Calculated properties

* CuBa$_{2}$O$_{3}$ (Immm, orthorhombic): rev-vdW-DF2 DOS within ~0.4 eV of E$_{F}$ 0.127 states/eV per atom
* C40 TaSi2 (P6422): HSE06 hybrid DFT DOS within ~0.4 eV of E$_{F}$ 0.250 states/eV per atom